First-principles data

formula, space group, system, theory, remark, result
AlSbO4 (aluminium antimonate), R32, -, r2SCAN+rVV10, or more, maximum eigenvalue of the hole effective-mass tensor 50 m0
InTe (indium(II) telluride), Fm-3m, -, DFT (PBE), -, net magnetization 0.0 μ_B/atom
LaIr3B2, P6/mmm, -, r2SCAN meta-GGA, -, net magnetization 0.0 μ_B/atom
LuPt2Si2, C2/m, -, r2SCAN meta-GGA, -, net magnetization 0.0 μ_B/atom
Zr2Br6Cl, C2/m, -, HSE06 hybrid DFT, -, calculated E_gap 1.2 eV
NaLiH2, R-3m, -, DFT (PBE), -, net magnetization 0.0 μ_B/atom
ErNiGe2, Cmcm, (131) face, "PET-MAD, on a structure that it relaxed and DFT didn't", -, E_ads(C) (MLIP relaxation and energy) 3.10 eV; MLIP adsorption energy of CH3 (MLIP-relaxed structure) 0.14 eV; adsorption energy difference E_ads(C) − E_ads(CH3) from MLIP relaxations 2.96 eV
SrCaZnF6, Cmcm, -, r2SCAN meta-GGA, -, net magnetization 0.0 μ_B/atom